First-principles data

ordered GeS0.5Se0.25Te0.25 [Cm, #8], +3% uniaxial strain along [001] / GGA-PBE (remark: doubtful: the gap is so narrow that the bands may be inverted) / mean electron mass 0.17 electron masses